Formula	Symmetry	Case	Method	Remark	Principal ²⁹Si hyperfine value (smallest in size) [MHz]	Principal ²⁹Si hyperfine value (middle in size) [MHz]	Principal ²⁹Si hyperfine value (largest in size) [MHz]
diamond cubic Si	Fd-3m	Ge on Si's site next to a vacancy of Si, charge +1, spin 1/2, about Cs symmetry, nucleus: Si with 3 Si at 2.34 Å, with the most spin	HSE06 hybrid DFT	sensitive to the k-mesh; rough, as it's sensitive to the k-mesh; the isotropic part lacks core polarization	-285	-285	-453
4H-SiC	P63mc	F on C's site next to a vacancy of Si, 4H polytype, charge 0, spin 1/2, on the hexagonal site of C and the quasi-cubic site of Si, about C1 symmetry, nucleus: Si with 4 C at 1.83 to 1.90 Å, 1.83 Å from the atom with the most spin, the 3rd highest in isotropic coupling's size of 3 such	HSE06 hybrid DFT	the isotropic part lacks core polarization	26.0	28.9	31.0
low quartz (SiO$_2$)	-	$\mathrm{N_{O}}$-$\mathrm{Mg_{Si}}$ associate, charge +2, spin 1/2, about C1 symmetry, nucleus: Si with 4 O at 1.59 to 1.70 Å, 2.71 Å from the atom with the most spin	HSE06 hybrid DFT	the isotropic part lacks core polarization	-13.2	-13.6	-18.6
β-Si$_3$N$_4$	-	point defect $\mathrm{C_{i}}$, charge -1, spin 1/2, about Cs symmetry, nucleus: Si with 3 N at 1.72 to 1.74 Å and 1 C at 1.85 Å, 2.52 Å from the atom with the most spin, mean of 2 alike	HSE06 hybrid DFT	the isotropic part lacks core polarization	-92.9	-93.7	-108